Relaxed structures from a DFT study of these cases:
- a 2-atom W cluster on α-cristobalite SiO2(101) with 2.4 OSiMe3 and 2.4 OH per nm²
- a single W adatom on α-cristobalite SiO2(101) with 2.4 OSiMe3 and 2.4 OH per nm²
- a 3-atom W cluster on α-cristobalite SiO2(101) with 2.4 OSiMe3 and 2.4 OH per nm²
- a 4-atom W cluster on α-cristobalite SiO2(101) with 2.4 OSiMe3 and 2.4 OH per nm²
- a 5-atom W cluster on α-cristobalite SiO2(101) with 2.4 OSiMe3 and 2.4 OH per nm²
- a 6-atom W cluster on α-cristobalite SiO2(101) with 2.4 OSiMe3 and 2.4 OH per nm²

They can include metastable forms and reference structures, such as a clean host or a free molecule. Learned potentials proposed many of the starting structures, and made any amorphous part.

A slab (C12H48O64Si36W3), relaxed in rev-vdW-DF2 with the first 40 atoms held:
163
Lattice="12.8567 0 0 -2.0524 12.6918 0 0 0 30.6" pbc="T T F"
H 7.08 2.814 2
H 3.353 5.987 2
H -0.375 9.16 2
H 8.755 12.333 2
H 1.73 0.184 2.474
H 10.859 3.357 2.474
H 7.132 6.53 2.474
H 3.405 9.703 2.474
O 5.86 1.102 3.332
O 2.133 4.275 3.332
O 11.262 7.448 3.332
O 7.535 10.621 3.332
Si 6.589 2.542 3.355
Si 2.862 5.715 3.355
Si -0.866 8.888 3.355
Si 8.264 12.061 3.355
Si 2.254 0.294 3.843
O 9.266 0.518 3.774
Si 11.383 3.467 3.843
O 5.539 3.691 3.774
Si 7.656 6.64 3.843
O 1.812 6.864 3.774
Si 3.929 9.813 3.843
O 10.942 10.037 3.774
O 0 2.816 3.898
O 9.129 5.989 3.898
O 5.402 9.162 3.898
O 1.675 12.335 3.898
Si 5.232 0.017 4.345
O 2.383 1.84 4.29
Si 1.505 3.19 4.345
O 11.512 5.013 4.29
Si 10.634 6.363 4.345
O 7.785 8.186 4.29
Si 6.907 9.536 4.345
O 4.058 11.358 4.29
O 7.806 2.577 4.414
O 4.078 5.75 4.414
O 0.351 8.923 4.414
O 9.48 12.096 4.414
Si 9.109 1.722 4.85
O 10.42 2.676 4.891
Si 5.377 4.888 4.864
O 6.688 5.847 4.891
Si 1.649 8.059 4.855
O 2.956 9.025 4.895
Si 10.775 11.232 4.866
O -0.764 12.184 4.893
O 1.56 3.83 5.849
O 10.7 7.032 5.826
O 5.276 0.583 5.881
O 6.896 10.15 5.873
O 8.911 1.126 6.341
O 5.174 4.254 6.343
O 1.439 7.39 6.317
O 10.513 10.634 6.353
O 9.505 5.132 7.163
O 0.537 1.883 7.26
Si 10.205 6.594 7.306
Si 4.832 0.271 7.413
Si 1.125 3.394 7.353
O 5.748 8.341 7.394
Si 6.466 9.789 7.408
O 2.084 11.495 7.488
O 11.139 0.598 7.726
O -0.142 10.026 7.662
Si 9.656 1.242 7.778
O 7.366 3.688 7.77
Si 5.881 4.357 7.806
O 3.63 6.845 7.776
Si 2.131 7.45 7.784
O 9.101 7.649 7.848
Si -1.633 10.664 7.817
O 3.741 1.366 7.895
O -0.051 4.373 7.918
O 5.422 10.879 8.038
Si 12.632 0.899 8.313
O 9.78 2.774 8.316
Si 8.86 4.115 8.259
O 6.052 5.899 8.283
O 11.459 6.59 8.334
O 2.188 8.993 8.298
Si 1.308 10.349 8.315
O 6.095 0.36 8.44
O 2.362 3.519 8.4
Si 5.099 7.226 8.399
O 7.754 9.832 8.404
O -1.483 12.179 8.387
O 8.743 0.406 8.814
O 1.215 6.578 8.795
Si 3.624 2.626 8.923
O 4.97 3.538 8.865
Si -0.15 5.693 8.866
Si 8.986 8.892 8.895
O 10.349 9.782 8.859
Si 5.338 12.216 8.952
O -0.233 1.519 9.821
O 8.894 4.763 9.76
H 12.316 2.433 9.947
H 8.376 5.574 9.906
O 1.006 10.735 9.91
O 5.083 7.637 9.955
H -0.397 8.334 10.273
H 1.328 11.586 10.277
O 3.421 2.096 10.434
H 7.466 2.532 10.36
O -0.355 5.28 10.422
H 4.44 8.315 10.391
O 8.751 8.3 10.377
O 5.309 12.024 10.602
H 10.875 7.947 10.922
H 10.12 1.539 10.961
H 6.251 9.578 10.984
H 6.027 1.941 11.209
H 3.817 5.12 11.198
C -0.919 7.989 11.18
H 8.3 12.499 11.223
C 7.107 2.104 11.305
H 2.15 6.777 11.318
H 6.584 6.39 11.499
W 2.075 9.4 11.518
C 9.842 0.7 11.611
H 0.935 3.599 11.569
Si 7.982 0.517 11.715
H 5.249 4.228 11.735
Si -0.264 6.337 11.738
W 4.089 10.412 11.77
Si 8.096 8.297 11.917
C 6.796 9.639 11.944
Si 3.258 2.786 11.962
C 4.187 4.411 11.954
H -0.779 8.757 11.959
H 7.273 10.622 12.043
H 7.284 2.855 12.091
H 8.145 5.815 12.182
C 7.38 6.605 12.227
C 1.52 6.65 12.22
H 0.953 1.967 12.278
C 1.433 2.958 12.309
H 10.245 0.905 12.617
H 10.544 5.447 12.809
H 2.008 5.881 12.833
H 6.092 9.476 12.79
H 4.132 4.911 12.934
H 1.55 7.584 12.852
H 9.902 9.681 12.947
H 3.732 0.574 12.989
C 11.599 5.55 13.107
C 3.986 1.625 13.231
H 6.923 6.568 13.23
C 9.373 8.751 13.205
H 5.079 1.691 13.303
H 1.269 3.388 13.31
H 11.982 4.546 13.339
H 10.122 7.967 13.374
W 2.32 10.586 13.395
C 5.477 12.575 13.423
H 4.518 11.994 13.466
H 6.27 11.958 13.871
H 11.644 6.152 14.028
H 7.367 0.752 14.084
H 3.566 1.851 14.224
H 8.846 8.92 14.161

A slab (C12H48O64Si36W4), relaxed in r2SCAN+rVV10 with the first 40 atoms held:
164
Lattice="12.8567 0 0 -2.0524 12.6918 0 0 0 30.6" pbc="T T F"
H 7.08 2.814 2
H 3.353 5.987 2
H -0.375 9.16 2
H 8.755 12.333 2
H 1.73 0.184 2.474
H 10.859 3.357 2.474
H 7.132 6.53 2.474
H 3.405 9.703 2.474
O 5.86 1.102 3.332
O 2.133 4.275 3.332
O 11.262 7.448 3.332
O 7.535 10.621 3.332
Si 6.589 2.542 3.355
Si 2.862 5.715 3.355
Si -0.866 8.888 3.355
Si 8.264 12.061 3.355
Si 2.254 0.294 3.843
O 9.266 0.518 3.774
Si 11.383 3.467 3.843
O 5.539 3.691 3.774
Si 7.656 6.64 3.843
O 1.812 6.864 3.774
Si 3.929 9.813 3.843
O 10.942 10.037 3.774
O 0 2.816 3.898
O 9.129 5.989 3.898
O 5.402 9.162 3.898
O 1.675 12.335 3.898
Si 5.232 0.017 4.345
O 2.383 1.84 4.29
Si 1.505 3.19 4.345
O 11.512 5.013 4.29
Si 10.634 6.363 4.345
O 7.785 8.186 4.29
Si 6.907 9.536 4.345
O 4.058 11.358 4.29
O 7.806 2.577 4.414
O 4.078 5.75 4.414
O 0.351 8.923 4.414
O 9.48 12.096 4.414
Si 9.104 1.725 4.836
Si 5.374 4.894 4.84
Si 1.647 8.066 4.844
O 10.412 2.673 4.865
O 6.682 5.843 4.866
O 2.958 9.011 4.866
Si 10.781 11.233 4.867
O -0.775 12.191 4.863
O 5.252 0.634 5.838
O 1.609 3.802 5.833
O 10.665 6.987 5.845
O 6.879 10.188 5.822
O 8.891 1.154 6.325
O 5.152 4.306 6.324
O 1.415 7.473 6.326
O 10.633 10.65 6.374
O 0.563 1.845 7.233
O 9.592 5.065 7.229
O 2.146 11.393 7.248
Si 4.837 0.184 7.336
Si 1.177 3.336 7.312
Si 10.252 6.538 7.341
O 5.865 8.24 7.251
Si 6.487 9.73 7.317
O 11.119 0.67 7.66
O 7.354 3.772 7.677
O 3.617 6.914 7.661
Si 9.607 1.197 7.767
Si 5.852 4.344 7.774
O 0.031 4.353 7.819
Si 2.115 7.499 7.779
O 3.757 1.226 7.932
O -0.092 10.129 7.902
Si -1.606 10.685 7.882
O 9.164 7.549 7.979
O 5.394 10.716 7.982
O 7.823 9.812 8.2
O 6.154 0.267 8.272
Si 12.589 0.926 8.28
O 2.413 3.416 8.344
Si 8.825 4.084 8.261
O 11.536 6.521 8.322
Si 5.085 7.233 8.255
O 9.635 2.695 8.393
O 5.925 5.855 8.363
O 2.2 8.996 8.381
Si 1.436 10.434 8.359
O -1.595 12.196 8.459
O 8.769 0.222 8.73
O 5.008 3.417 8.777
Si -0.066 5.626 8.806
O 1.26 6.547 8.766
O 10.348 9.743 8.846
Si 5.331 12.088 8.837
Si 3.661 2.527 8.877
Si 8.972 8.899 8.86
O 12.536 1.635 9.745
O 8.774 4.744 9.75
O 1.623 11.236 9.731
H 12.233 2.55 9.793
H 8.245 5.542 9.844
O 5.016 7.843 9.756
H 4.501 8.646 9.886
O -0.235 5.021 10.293
O 8.465 8.493 10.327
O 3.47 2.134 10.427
O 5.142 11.777 10.407
H 7.959 2.125 10.497
H 6.205 2.062 10.719
H 2.298 5.12 10.676
H 10.2 6.823 10.688
H 1.397 10.967 10.655
H 4.056 5.021 10.754
H -1.218 7.837 10.849
C 7.164 1.858 11.198
C 3.133 4.821 11.308
C 11.031 7.071 11.343
H 6.064 10.018 11.511
Si 7.371 0.09 11.715
H 0.939 1.831 11.686
Si -0.843 5.565 11.74
Si 3.145 3.023 11.791
H 10.122 4.01 11.787
H 7.779 12.559 11.755
H 7.104 6.201 11.914
Si 7.979 8.475 11.898
H 5.528 8.419 12.03
H 7.27 2.521 12.06
H 10.072 9.682 12.113
H 3.151 5.466 12.188
C 6.288 9.187 12.177
H 3.039 12.406 12.221
H 10.654 7.519 12.261
C 10.977 4.191 12.444
H 8.797 6.129 12.424
H 1.193 6.803 12.414
W -0.249 12.345 12.435
C 1.539 2.314 12.472
H 11.534 3.256 12.535
C 7.882 6.712 12.493
C 6.989 12.596 12.511
H 5.374 3.343 12.836
C 9.232 9.541 12.844
C 3.946 12.188 12.85
H 0.879 3.057 12.925
C 0.506 6.109 12.917
W 0.521 9.428 12.923
H 4.075 11.109 13.004
H 9.244 0.768 13.15
C 4.441 2.851 13.11
H 8.792 10.505 13.107
H 7.059 11.702 13.129
H 6.214 9.539 13.209
H 1.763 1.625 13.328
H 1.116 5.313 13.343
H 4.637 1.81 13.362
H 10.596 4.447 13.437
W -1.359 10.572 13.388
W 1.582 11.412 13.37
H 7.546 6.701 13.535
H 9.569 9.01 13.746
H 5.976 0.037 13.801
H 0.023 6.637 13.751
H 4.061 3.339 14.014

A slab (C12H48O64Si36W4), relaxed in r2SCAN+rVV10 with the first 40 atoms held:
164
Lattice="12.8567 0 0 -2.0524 12.6918 0 0 0 30.6" pbc="T T F"
H 7.08 2.814 2
H 3.353 5.987 2
H -0.375 9.16 2
H 8.755 12.333 2
H 1.73 0.184 2.474
H 10.859 3.357 2.474
H 7.132 6.53 2.474
H 3.405 9.703 2.474
O 5.86 1.102 3.332
O 2.133 4.275 3.332
O 11.262 7.448 3.332
O 7.535 10.621 3.332
Si 6.589 2.542 3.355
Si 2.862 5.715 3.355
Si -0.866 8.888 3.355
Si 8.264 12.061 3.355
Si 2.254 0.294 3.843
O 9.266 0.518 3.774
Si 11.383 3.467 3.843
O 5.539 3.691 3.774
Si 7.656 6.64 3.843
O 1.812 6.864 3.774
Si 3.929 9.813 3.843
O 10.942 10.037 3.774
O 0 2.816 3.898
O 9.129 5.989 3.898
O 5.402 9.162 3.898
O 1.675 12.335 3.898
Si 5.232 0.017 4.345
O 2.383 1.84 4.29
Si 1.505 3.19 4.345
O 11.512 5.013 4.29
Si 10.634 6.363 4.345
O 7.785 8.186 4.29
Si 6.907 9.536 4.345
O 4.058 11.358 4.29
O 7.806 2.577 4.414
O 4.078 5.75 4.414
O 0.351 8.923 4.414
O 9.48 12.096 4.414
Si 9.103 1.721 4.837
Si 5.377 4.893 4.848
Si 1.647 8.069 4.838
O 10.411 2.67 4.868
O 6.682 5.846 4.866
O 2.957 9.014 4.866
Si 10.779 11.23 4.852
O -0.779 12.194 4.867
O 5.248 0.611 5.848
O 1.548 3.854 5.826
O 10.662 7.006 5.828
O 6.948 10.157 5.844
O 8.883 1.122 6.316
O 5.193 4.298 6.337
O 1.409 7.48 6.317
O 10.603 10.597 6.328
O 0.405 1.967 7.157
O 9.533 5.115 7.211
O 5.775 8.292 7.23
Si 1.083 3.434 7.311
Si 10.19 6.591 7.314
Si 6.462 9.752 7.33
O 2.063 11.455 7.341
Si 4.789 0.229 7.353
O 11.066 0.598 7.714
O 3.584 6.901 7.681
Si 9.568 1.198 7.772
O 7.338 3.78 7.827
Si 5.835 4.37 7.819
Si 2.107 7.548 7.768
Si -1.622 10.66 7.821
O 3.714 1.316 7.868
O -0.026 4.453 7.903
O 9.085 7.623 7.875
O -0.129 10.057 7.875
O 5.378 10.819 7.878
Si 12.576 0.903 8.15
O -1.504 12.231 8.232
O 6.074 0.304 8.332
O 9.696 2.719 8.299
O 2.319 3.453 8.341
Si 8.858 4.1 8.279
O 11.456 6.636 8.314
Si 5.051 7.264 8.25
O 2.239 9.055 8.331
O 5.912 5.9 8.352
O 7.687 9.766 8.379
Si 1.366 10.431 8.396
O 8.677 0.321 8.778
O 4.915 3.494 8.808
Si -0.138 5.776 8.834
O 1.207 6.666 8.771
O 10.289 9.788 8.796
Si 5.278 12.118 8.838
Si 3.581 2.578 8.864
Si 8.946 8.89 8.884
O -0.159 1.562 9.673
O 8.985 4.691 9.78
O 4.991 7.881 9.751
H 12.18 2.348 9.892
H 4.562 8.736 9.867
O 1.426 11.043 9.879
H 8.443 5.446 10.028
O 3.339 2.095 10.375
O -0.343 5.366 10.378
O 8.721 8.347 10.381
H 0.619 11.187 10.439
O 5.089 11.666 10.371
H 7.477 2.002 10.737
H -0.232 8.525 10.733
H 5.739 1.723 10.882
H 6.677 6.021 10.885
H 10.938 8.007 11.063
H 3.876 5.05 11.216
H 6.413 9.927 11.348
W 0.192 0.12 11.386
C 6.695 1.606 11.392
H 0.88 3.621 11.386
C -0.891 8.001 11.434
H 2.091 6.956 11.481
H 5.248 4.065 11.71
H 9.456 0.309 11.836
C 7.268 6.249 11.777
Si -0.25 6.269 11.772
Si 7.923 7.995 11.8
Si 5.014 12.522 11.793
Si 3.174 2.755 11.892
C 4.209 4.304 11.942
H 8.024 5.477 11.933
H 5.547 8.563 12.047
W -1.682 10.502 12.038
C 6.477 9.13 12.088
C 1.375 3.09 12.198
H 6.688 2.223 12.293
C 1.503 6.561 12.315
H 0.825 2.147 12.405
H -0.812 8.472 12.438
H 2.832 11.558 12.384
H 10.533 5.282 12.642
H 6.571 6.173 12.617
C 6.723 12.559 12.59
H 2.009 5.68 12.698
W 9.308 12.092 12.776
H 4.185 4.769 12.931
H 7.013 11.533 12.854
C 3.814 11.605 12.862
H 3.268 0.557 12.975
C 11.556 5.378 13.014
H 4.168 10.58 12.988
H 1.257 3.673 13.115
H 1.502 7.322 13.101
H 6.551 9.572 13.084
C 3.699 1.542 13.195
H 11.931 4.367 13.182
H 9.923 7.433 13.198
C 9.095 8.137 13.232
H 4.775 1.431 13.301
H 9.501 9.157 13.374
H 8.769 0.485 13.493
W -1.342 11.96 13.761
H 3.695 12.045 13.853
H 11.526 5.893 13.976
H 8.531 7.924 14.147
H 3.299 1.876 14.158

A slab (C12H48O64Si36W4), relaxed in r2SCAN+rVV10 with the first 40 atoms held:
164
Lattice="12.8567 0 0 -2.0524 12.6918 0 0 0 30.6" pbc="T T F"
H 7.08 2.814 2
H 3.353 5.987 2
H -0.375 9.16 2
H 8.755 12.333 2
H 1.73 0.184 2.474
H 10.859 3.357 2.474
H 7.132 6.53 2.474
H 3.405 9.703 2.474
O 5.86 1.102 3.332
O 2.133 4.275 3.332
O 11.262 7.448 3.332
O 7.535 10.621 3.332
Si 6.589 2.542 3.355
Si 2.862 5.715 3.355
Si -0.866 8.888 3.355
Si 8.264 12.061 3.355
Si 2.254 0.294 3.843
O 9.266 0.518 3.774
Si 11.383 3.467 3.843
O 5.539 3.691 3.774
Si 7.656 6.64 3.843
O 1.812 6.864 3.774
Si 3.929 9.813 3.843
O 10.942 10.037 3.774
O 0 2.816 3.898
O 9.129 5.989 3.898
O 5.402 9.162 3.898
O 1.675 12.335 3.898
Si 5.232 0.017 4.345
O 2.383 1.84 4.29
Si 1.505 3.19 4.345
O 11.512 5.013 4.29
Si 10.634 6.363 4.345
O 7.785 8.186 4.29
Si 6.907 9.536 4.345
O 4.058 11.358 4.29
O 7.806 2.577 4.414
O 4.078 5.75 4.414
O 0.351 8.923 4.414
O 9.48 12.096 4.414
Si 9.102 1.722 4.837
Si 5.377 4.893 4.846
Si 1.649 8.07 4.837
O 10.412 2.668 4.867
O 6.682 5.845 4.865
O 2.957 9.015 4.864
Si 10.779 11.231 4.852
O -0.78 12.196 4.866
O 5.248 0.616 5.847
O 1.524 3.829 5.835
O 10.664 7.003 5.829
O 6.961 10.159 5.84
O 8.876 1.128 6.316
O 5.187 4.303 6.334
O 1.426 7.479 6.316
O 10.612 10.606 6.332
O 9.574 5.098 7.231
O 5.812 8.276 7.224
O 0.43 1.958 7.265
Si 1.096 3.434 7.337
Si 10.21 6.583 7.319
Si 6.48 9.744 7.325
O 2.072 11.455 7.327
Si 4.801 0.227 7.356
O 11.062 0.594 7.691
O 3.612 6.915 7.685
Si 9.559 1.184 7.772
O 7.358 3.778 7.771
Si 5.856 4.368 7.804
Si 2.131 7.552 7.764
Si -1.611 10.654 7.825
O 3.731 1.315 7.886
O -0.016 4.447 7.928
O 9.098 7.606 7.884
O -0.115 10.064 7.869
O 5.384 10.796 7.865
Si 12.552 0.882 8.2
O 6.09 0.286 8.327
O 9.688 2.699 8.324
O 2.364 3.485 8.323
Si 8.861 4.088 8.278
O 11.484 6.644 8.307
Si 5.084 7.261 8.254
O 2.242 9.057 8.331
O -1.531 12.21 8.286
O 5.938 5.892 8.352
O 7.712 9.765 8.367
Si 1.381 10.441 8.393
O 8.686 0.286 8.772
O 4.958 3.486 8.803
Si -0.116 5.782 8.84
O 1.237 6.655 8.758
O 10.308 9.774 8.797
Si 5.283 12.085 8.841
Si 3.609 2.595 8.86
Si 8.963 8.882 8.88
O 12.555 1.467 9.764
O 8.932 4.676 9.784
O 5.039 7.875 9.754
H 4.645 8.745 9.881
O 1.444 11.086 9.857
H 12.036 2.258 9.965
H 8.435 5.472 9.993
O 3.344 2.159 10.379
O -0.318 5.407 10.394
O 8.736 8.352 10.378
H -0.175 8.511 10.386
O 5.097 11.604 10.36
H 0.674 11.12 10.493
H 7.39 1.945 10.701
H 5.675 1.586 10.909
H 11.057 8.182 11.05
H 4.081 5.093 11.223
C -0.727 8.122 11.244
H 6.871 6.014 11.261
H 2.211 7.048 11.283
C 6.652 1.516 11.386
H 1.037 3.847 11.436
H 6.43 9.918 11.406
W 0.258 0.138 11.508
H 5.415 4.035 11.68
Si -0.128 6.409 11.712
H 9.562 0.211 11.816
Si 5.075 12.455 11.798
Si 3.263 2.844 11.887
C 4.394 4.322 11.933
Si 8.053 8.099 11.868
C 7.583 6.306 12.041
H 5.633 8.48 12.046
H 8.416 5.603 12.053
H -0.402 8.696 12.144
C 6.519 9.109 12.13
C 1.506 3.291 12.248
C 1.653 6.705 12.158
W -1.499 10.554 12.161
H 6.652 2.14 12.282
H 0.909 2.385 12.449
H 2.919 11.396 12.382
H 3.744 0.567 12.608
H 2.169 5.843 12.572
C 6.775 12.561 12.55
H 10.673 5.596 12.797
H 4.406 4.777 12.927
H 1.688 7.509 12.9
C 3.881 11.534 12.885
H 7.05 6.191 12.99
H 7.147 11.621 12.958
C 3.772 1.538 13.13
C 11.724 5.672 13.085
H 10.227 7.979 13.141
H 6.529 9.547 13.13
H 9.536 9.654 13.149
H 4.278 10.54 13.103
H 1.443 3.883 13.164
C 9.304 8.555 13.172
H 12.071 4.664 13.319
H 8.814 0.608 13.358
W -0.258 12.074 13.408
H 4.777 1.642 13.539
W 10.314 12.32 13.691
H 3.711 12.039 13.839
H 3.065 1.551 13.973
H 11.787 6.271 13.996
H 8.877 8.4 14.168

A slab (C12H48O64Si36W4), relaxed in r2SCAN+rVV10 with the first 40 atoms held:
164
Lattice="12.8567 0 0 -2.0524 12.6918 0 0 0 30.6" pbc="T T F"
H 7.08 2.814 2
H 3.353 5.987 2
H -0.375 9.16 2
H 8.755 12.333 2
H 1.73 0.184 2.474
H 10.859 3.357 2.474
H 7.132 6.53 2.474
H 3.405 9.703 2.474
O 5.86 1.102 3.332
O 2.133 4.275 3.332
O 11.262 7.448 3.332
O 7.535 10.621 3.332
Si 6.589 2.542 3.355
Si 2.862 5.715 3.355
Si -0.866 8.888 3.355
Si 8.264 12.061 3.355
Si 2.254 0.294 3.843
O 9.266 0.518 3.774
Si 11.383 3.467 3.843
O 5.539 3.691 3.774
Si 7.656 6.64 3.843
O 1.812 6.864 3.774
Si 3.929 9.813 3.843
O 10.942 10.037 3.774
O 0 2.816 3.898
O 9.129 5.989 3.898
O 5.402 9.162 3.898
O 1.675 12.335 3.898
Si 5.232 0.017 4.345
O 2.383 1.84 4.29
Si 1.505 3.19 4.345
O 11.512 5.013 4.29
Si 10.634 6.363 4.345
O 7.785 8.186 4.29
Si 6.907 9.536 4.345
O 4.058 11.358 4.29
O 7.806 2.577 4.414
O 4.078 5.75 4.414
O 0.351 8.923 4.414
O 9.48 12.096 4.414
Si 9.105 1.725 4.837
Si 5.374 4.894 4.841
Si 1.647 8.066 4.843
O 10.411 2.674 4.865
O 6.682 5.844 4.867
O 2.958 9.011 4.867
Si 10.781 11.233 4.869
O -0.775 12.191 4.863
O 5.252 0.64 5.836
O 1.607 3.802 5.835
O 10.665 6.986 5.845
O 6.878 10.188 5.821
O 8.894 1.154 6.326
O 5.152 4.307 6.326
O 1.414 7.474 6.325
O 10.63 10.651 6.376
O 0.54 1.856 7.234
O 9.578 5.075 7.24
O 2.127 11.4 7.23
Si 4.824 0.189 7.33
Si 1.166 3.342 7.312
Si 10.244 6.546 7.341
O 5.861 8.245 7.259
Si 6.479 9.738 7.316
O 11.108 0.662 7.687
O 7.344 3.768 7.694
O 3.613 6.917 7.671
Si 9.598 1.2 7.773
Si 5.843 4.345 7.78
O 0.026 4.368 7.819
Si 2.113 7.509 7.779
O 3.743 1.233 7.922
O -0.102 10.125 7.914
Si -1.612 10.689 7.886
O 9.159 7.566 7.967
O 5.382 10.725 7.971
O 7.811 9.829 8.206
O 6.132 0.269 8.277
Si 12.584 0.929 8.289
Si 8.817 4.087 8.269
O 11.526 6.531 8.324
Si 5.082 7.236 8.261
O 9.633 2.7 8.394
O 2.394 3.416 8.354
O 5.92 5.856 8.369
O 2.202 9.008 8.375
Si 1.43 10.442 8.35
O -1.592 12.202 8.458
O 8.747 0.235 8.734
O 4.99 3.424 8.782
Si -0.071 5.642 8.803
O 1.252 6.568 8.772
Si 5.314 12.092 8.834
Si 3.647 2.527 8.877
Si 8.959 8.909 8.856
O 10.334 9.757 8.854
O 1.629 11.254 9.715
O 12.548 1.639 9.755
H 12.25 2.555 9.802
O 8.771 4.739 9.762
O 5.014 7.843 9.764
H 8.228 5.528 9.862
H 4.495 8.643 9.898
O -0.236 5.044 10.296
O 8.445 8.486 10.318
O 3.459 2.124 10.426
O 5.129 11.771 10.402
H 7.918 2.114 10.475
H 1.413 10.984 10.644
H 6.168 2.049 10.726
H 4.033 5.012 10.739
H 2.273 5.099 10.703
H 10.147 6.755 10.684
H 11.527 7.859 10.777
C 7.135 1.85 11.19
C 3.125 4.807 11.315
C 10.978 7.075 11.308
H 6.057 10.04 11.499
Si 7.352 0.084 11.71
Si -0.815 5.637 11.735
H 0.9 1.884 11.761
Si 3.159 3.009 11.799
H 7.759 12.53 11.751
H 10.197 4.047 11.921
Si 7.973 8.501 11.892
H 7.254 2.517 12.046
H 7.085 6.235 11.975
H 5.524 8.449 12.045
H 10.077 9.695 12.053
H 3.161 5.452 12.194
H 1.234 6.934 12.246
H 10.597 7.525 12.223
C 6.286 9.217 12.175
H 3.02 12.41 12.223
W -0.22 12.359 12.421
C 1.569 2.307 12.524
C 11.076 4.266 12.534
H 8.78 6.16 12.477
C 7.872 6.754 12.534
C 6.972 12.609 12.507
H 11.655 3.345 12.626
H 5.388 3.375 12.833
C 0.552 6.302 12.833
W 0.504 9.413 12.792
C 9.238 9.588 12.796
C 3.932 12.171 12.843
H 8.81 10.566 13.027
H 4.053 11.087 12.972
H 9.239 0.808 13.102
C 4.471 2.851 13.104
H 0.98 3.056 13.059
H 6.222 9.583 13.203
H 7.038 11.746 13.167
H 1.81 1.575 13.346
H 4.7 1.814 13.345
H 1.171 5.56 13.338
W -1.356 10.562 13.314
W 1.592 11.369 13.331
H 10.733 4.544 13.534
H 7.542 6.778 13.577
H 0.072 6.913 13.616
H 9.575 9.086 13.715
H 3.915 12.69 13.807
H 4.08 3.316 14.015

A slab (C12H48O64Si36W4), relaxed in r2SCAN+rVV10 with the first 40 atoms held:
164
Lattice="12.8567 0 0 -2.0524 12.6918 0 0 0 30.6" pbc="T T F"
H 7.08 2.814 2
H 3.353 5.987 2
H -0.375 9.16 2
H 8.755 12.333 2
H 1.73 0.184 2.474
H 10.859 3.357 2.474
H 7.132 6.53 2.474
H 3.405 9.703 2.474
O 5.86 1.102 3.332
O 2.133 4.275 3.332
O 11.262 7.448 3.332
O 7.535 10.621 3.332
Si 6.589 2.542 3.355
Si 2.862 5.715 3.355
Si -0.866 8.888 3.355
Si 8.264 12.061 3.355
Si 2.254 0.294 3.843
O 9.266 0.518 3.774
Si 11.383 3.467 3.843
O 5.539 3.691 3.774
Si 7.656 6.64 3.843
O 1.812 6.864 3.774
Si 3.929 9.813 3.843
O 10.942 10.037 3.774
O 0 2.816 3.898
O 9.129 5.989 3.898
O 5.402 9.162 3.898
O 1.675 12.335 3.898
Si 5.232 0.017 4.345
O 2.383 1.84 4.29
Si 1.505 3.19 4.345
O 11.512 5.013 4.29
Si 10.634 6.363 4.345
O 7.785 8.186 4.29
Si 6.907 9.536 4.345
O 4.058 11.358 4.29
O 7.806 2.577 4.414
O 4.078 5.75 4.414
O 0.351 8.923 4.414
O 9.48 12.096 4.414
Si 9.103 1.722 4.836
Si 5.377 4.893 4.847
Si 1.648 8.069 4.839
O 10.411 2.669 4.867
O 6.681 5.846 4.865
O 2.957 9.014 4.865
Si 10.779 11.23 4.852
O -0.779 12.194 4.866
O 5.249 0.607 5.85
O 1.552 3.852 5.826
O 10.664 7.003 5.829
O 6.946 10.155 5.845
O 8.877 1.126 6.315
O 5.193 4.298 6.337
O 1.409 7.482 6.317
O 10.6 10.599 6.328
O 0.401 1.96 7.144
O 9.519 5.112 7.204
O 5.764 8.293 7.229
Si 1.078 3.428 7.307
Si 10.183 6.586 7.311
Si 6.456 9.751 7.33
O 2.064 11.451 7.344
Si 4.788 0.226 7.355
O 11.057 0.601 7.706
O 3.577 6.901 7.691
Si 9.56 1.2 7.771
O 7.329 3.776 7.837
Si 5.827 4.37 7.821
Si 2.099 7.546 7.772
Si -1.628 10.661 7.822
O 3.713 1.315 7.865
O -0.034 4.447 7.891
O 9.079 7.622 7.865
O -0.134 10.061 7.876
O 5.375 10.819 7.879
Si 12.567 0.905 8.142
O -1.516 12.231 8.237
O 6.07 0.303 8.337
O 9.69 2.72 8.304
O 2.306 3.442 8.346
Si 8.85 4.101 8.28
O 11.443 6.623 8.318
Si 5.046 7.265 8.253
O 2.226 9.051 8.34
O 5.909 5.902 8.353
O 7.68 9.76 8.38
Si 1.361 10.432 8.399
O 8.673 0.322 8.777
O 4.902 3.5 8.807
Si -0.146 5.764 8.829
O 1.195 6.659 8.766
O 10.283 9.784 8.792
Si 5.276 12.117 8.841
Si 3.574 2.574 8.864
Si 8.941 8.884 8.878
O -0.17 1.568 9.663
O 8.982 4.701 9.777
O 4.992 7.883 9.754
H 12.134 2.326 9.894
H 4.564 8.738 9.869
O 1.417 11.054 9.878
H 8.449 5.466 10.013
O 3.339 2.088 10.375
O -0.344 5.345 10.371
O 8.719 8.332 10.373
H 0.61 11.166 10.448
O 5.095 11.665 10.375
H 7.464 2.004 10.741
H -0.227 8.492 10.702
H 5.73 1.708 10.899
H 6.671 6.015 10.913
H 10.941 7.986 11.039
H 3.868 5.035 11.237
H 6.428 9.93 11.348
W 0.188 0.098 11.354
C 6.69 1.599 11.402
H 0.875 3.609 11.381
C -0.888 7.981 11.411
H 2.089 6.929 11.499
H 5.239 4.048 11.727
H 9.473 0.3 11.838
Si -0.258 6.249 11.765
C 7.274 6.247 11.796
Si 7.929 7.993 11.8
Si 5.026 12.518 11.798
Si 3.164 2.738 11.894
H 8.031 5.475 11.943
C 4.2 4.285 11.96
H 5.554 8.568 12.043
W -1.694 10.472 12.014
C 6.487 9.132 12.087
C 1.363 3.067 12.191
H 6.684 2.216 12.303
C 1.49 6.533 12.324
H 0.815 2.118 12.372
H -0.804 8.467 12.409
H 2.848 11.551 12.404
H 10.51 5.286 12.629
H 6.589 6.175 12.647
C 6.734 12.566 12.597
H 1.99 5.649 12.71
W 9.324 12.093 12.772
H 7.026 11.546 12.887
C 3.834 11.597 12.873
H 3.234 0.533 12.959
H 4.175 4.746 12.951
C 11.535 5.366 13.001
H 4.189 10.572 12.995
H 1.229 3.631 13.117
H 1.484 7.291 13.114
H 6.56 9.573 13.083
C 3.677 1.51 13.19
H 11.896 4.349 13.165
H 9.942 7.448 13.189
C 9.116 8.155 13.218
H 4.752 1.383 13.296
H 9.527 9.179 13.332
H 8.776 0.509 13.487
W -1.305 11.936 13.716
H 3.724 12.035 13.867
H 11.512 5.877 13.966
H 8.566 7.969 14.147
H 3.281 1.842 14.156
